crystal; symmetry; system; theory; theoretical smallest direct gap [eV]
monoclinic C₂As₂F₁₂N₂Te₄; No. 14; at a pressure of 0.5 GPa; r2SCAN0; 2.964